trigonal Sn2Sb2Te5 in P-3m1 by r2SCAN+rVV10 => elastic stiffness constant C11 79.5 GPa, elastic stiffness constant C12 19.3 GPa, elastic stiffness constant C13 23.3 GPa, elastic stiffness constant C33 42.4 GPa, elastic stiffness constant C44 30.4 GPa, elastic stiffness constant C14 -14.8 GPa
tetragonal Ni-Pt compound NiPt5 in P4/mmm by r2SCAN => elastic stiffness constant C11 409 GPa, elastic stiffness constant C12 155 GPa, elastic stiffness constant C13 212 GPa, elastic stiffness constant C33 323 GPa, elastic stiffness constant C44 88.2 GPa, elastic stiffness constant C66 56.7 GPa
Mn2Pd3Pt3 in Pmmm by r2SCAN => elastic stiffness constant C44 91.2 GPa, elastic stiffness constant C55 85.0 GPa, elastic stiffness constant C66 99.0 GPa
tetragonal ZnAl2GeN4 in I-42m by r2SCAN => elastic stiffness constant C11 293 GPa, elastic stiffness constant C12 151 GPa, elastic stiffness constant C13 157 GPa, elastic stiffness constant C33 284 GPa, elastic stiffness constant C44 169 GPa, elastic stiffness constant C66 168 GPa
tetragonal Mn-Ni-Al compound MnNi2Al3 in P4/mmm by r2SCAN => elastic stiffness constant C11 197 GPa, elastic stiffness constant C12 91.9 GPa, elastic stiffness constant C13 110 GPa, elastic stiffness constant C33 163 GPa, elastic stiffness constant C44 130 GPa, elastic stiffness constant C66 119 GPa
monoclinic cobalt zinc germanide Co3Zn2Ge in C2/m by r2SCAN => elastic stiffness constant C46 -27.9 GPa
monoclinic C14H16FeN2O6 in P21/c by r2SCAN+rVV10 => elastic stiffness constant C46 -0.8 GPa
triclinic Sc-Cr-Mn compound Sc3CrMn8 in P1 by r2SCAN => elastic stiffness constant C24 -7.1 GPa, elastic stiffness constant C25 -1.1 GPa, elastic stiffness constant C26 3.2 GPa, elastic stiffness constant C34 6.5 GPa, elastic stiffness constant C35 4.0 GPa, elastic stiffness constant C36 -2.9 GPa
Rh2Ir3 in I4/mmm by r2SCAN => elastic stiffness constant C11 639 GPa, elastic stiffness constant C12 153 GPa, elastic stiffness constant C13 232 GPa, elastic stiffness constant C33 547 GPa, elastic stiffness constant C44 241 GPa, elastic stiffness constant C66 167 GPa
orthorhombic tungsten nickel silicide WNi2Si3 in Pmc21 by r2SCAN => elastic stiffness constant C11 352 GPa, elastic stiffness constant C12 163 GPa, elastic stiffness constant C13 153 GPa, elastic stiffness constant C22 291 GPa, elastic stiffness constant C23 104 GPa, elastic stiffness constant C33 334 GPa
monoclinic Sr-Ni-Ir compound Sr3Ni4Ir2 in C2/m by r2SCAN => elastic stiffness constant C44 48.2 GPa, elastic stiffness constant C55 21.4 GPa, elastic stiffness constant C66 22.5 GPa, elastic stiffness constant C15 -16.9 GPa, elastic stiffness constant C25 10.2 GPa, elastic stiffness constant C35 4.3 GPa
CaPdTe in P63/mmc by r2SCAN => elastic stiffness constant C11 130 GPa, elastic stiffness constant C12 94.4 GPa, elastic stiffness constant C13 28.3 GPa, elastic stiffness constant C33 71.7 GPa, elastic stiffness constant C44 19.2 GPa
tetragonal Ba-La-Mg compound BaLaMg2 in P4/mmm by r2SCAN => elastic stiffness constant C11 31.0 GPa, elastic stiffness constant C12 19.6 GPa, elastic stiffness constant C13 18.3 GPa, elastic stiffness constant C44 22.3 GPa, elastic stiffness constant C66 27.2 GPa
La5Rh4 in Pnma by r2SCAN => elastic stiffness constant C11 89.0 GPa, elastic stiffness constant C12 58.6 GPa, elastic stiffness constant C13 59.7 GPa, elastic stiffness constant C22 79.7 GPa, elastic stiffness constant C23 62.4 GPa, elastic stiffness constant C33 101 GPa
tetragonal Mo-Ni-Al compound MoNi9Al2 in P4/mmm by r2SCAN => elastic stiffness constant C11 306 GPa, elastic stiffness constant C12 173 GPa, elastic stiffness constant C13 180 GPa, elastic stiffness constant C33 289 GPa, elastic stiffness constant C44 150 GPa, elastic stiffness constant C66 145 GPa
Ca3La2Ru2 in C2/m by r2SCAN => elastic stiffness constant C46 -1.9 GPa
orthorhombic La-Ru-Ga compound La5RuGa2 in Pbam by r2SCAN => elastic stiffness constant C11 55.0 GPa, elastic stiffness constant C12 35.1 GPa, elastic stiffness constant C13 37.4 GPa, elastic stiffness constant C22 66.9 GPa, elastic stiffness constant C23 41.1 GPa, elastic stiffness constant C33 80.1 GPa
NiCoTe4 in C2/m by r2SCAN+rVV10 => elastic stiffness constant C11 63.6 GPa, elastic stiffness constant C12 28.8 GPa, elastic stiffness constant C13 42.6 GPa, elastic stiffness constant C22 131 GPa, elastic stiffness constant C23 59.6 GPa, elastic stiffness constant C33 82.9 GPa
triclinic C6H12N5NaO5 in P-1 by r2SCAN+rVV10 => elastic stiffness constant C45 2.3 GPa, elastic stiffness constant C46 -0.6 GPa, elastic stiffness constant C56 -4.2 GPa
monoclinic barium strontium tin selenide Ba2SrSnSe4 in P2/m by r2SCAN+rVV10 => elastic stiffness constant C11 77.0 GPa, elastic stiffness constant C12 24.3 GPa, elastic stiffness constant C13 35.0 GPa, elastic stiffness constant C22 75.4 GPa, elastic stiffness constant C23 34.1 GPa, elastic stiffness constant C33 67.2 GPa
orthorhombic calcium yttrium silicide CaYSi2 in Amm2 by r2SCAN => elastic stiffness constant C11 166 GPa, elastic stiffness constant C12 46.2 GPa, elastic stiffness constant C13 24.2 GPa, elastic stiffness constant C22 138 GPa, elastic stiffness constant C23 38.0 GPa, elastic stiffness constant C33 147 GPa
monoclinic silver hafnium telluride Ag2HfTe3 in P21/m by r2SCAN+rVV10 => elastic stiffness constant C46 8.2 GPa
orthorhombic holmium ruthenium germanide HoRuGe in Pnma by r2SCAN => elastic stiffness constant C11 208 GPa, elastic stiffness constant C12 88.6 GPa, elastic stiffness constant C13 90.1 GPa, elastic stiffness constant C22 208 GPa, elastic stiffness constant C23 132 GPa, elastic stiffness constant C33 193 GPa
orthorhombic lanthanum aluminum silicide La3AlSi2 in Pnma by r2SCAN => elastic stiffness constant C44 39.5 GPa, elastic stiffness constant C55 31.5 GPa, elastic stiffness constant C66 43.1 GPa
La6AsP4 in Cmcm by r2SCAN+rVV10 => elastic stiffness constant C11 124 GPa, elastic stiffness constant C12 51.0 GPa, elastic stiffness constant C13 36.2 GPa, elastic stiffness constant C22 104 GPa, elastic stiffness constant C23 47.5 GPa, elastic stiffness constant C33 98.0 GPa
hexagonal Sc-Rh-In compound Sc3Rh2In3 in P-62m by r2SCAN => elastic stiffness constant C11 166 GPa, elastic stiffness constant C12 76.1 GPa, elastic stiffness constant C13 78.1 GPa, elastic stiffness constant C33 116 GPa, elastic stiffness constant C44 51.0 GPa
Mn2Pd6B in P4/mmm by r2SCAN => elastic stiffness constant C11 267 GPa, elastic stiffness constant C12 86.5 GPa, elastic stiffness constant C13 128 GPa, elastic stiffness constant C33 214 GPa, elastic stiffness constant C44 70.1 GPa, elastic stiffness constant C66 39.6 GPa
monoclinic Li2MoO3(TeO3) in P21/c by r2SCAN => elastic stiffness constant C11 132 GPa, elastic stiffness constant C12 35.8 GPa, elastic stiffness constant C13 30.1 GPa, elastic stiffness constant C22 67.5 GPa, elastic stiffness constant C23 41.7 GPa, elastic stiffness constant C33 86.5 GPa
trigonal Ba-Pd-Pt compound Ba6PdPt in P-31c by r2SCAN => elastic stiffness constant C11 24.3 GPa, elastic stiffness constant C12 8.5 GPa, elastic stiffness constant C13 7.5 GPa, elastic stiffness constant C33 31.1 GPa, elastic stiffness constant C44 6.5 GPa, elastic stiffness constant C15 -0.2 GPa
triclinic silver chloride Ag2Cl13 in P-1 by r2SCAN+rVV10 => elastic stiffness constant C44 5.5 GPa, elastic stiffness constant C55 4.8 GPa, elastic stiffness constant C66 2.3 GPa, elastic stiffness constant C14 1.3 GPa, elastic stiffness constant C15 -2.1 GPa, elastic stiffness constant C16 0.5 GPa
orthorhombic calcium copper phosphide CaCuP2 in Cmcm by r2SCAN => elastic stiffness constant C44 35.0 GPa, elastic stiffness constant C55 12.0 GPa, elastic stiffness constant C66 53.3 GPa
Mg2RhBi in P4/mmm by r2SCAN => elastic stiffness constant C11 145 GPa, elastic stiffness constant C12 42.5 GPa, elastic stiffness constant C13 50.7 GPa, elastic stiffness constant C33 53.7 GPa, elastic stiffness constant C44 7.9 GPa, elastic stiffness constant C66 29.5 GPa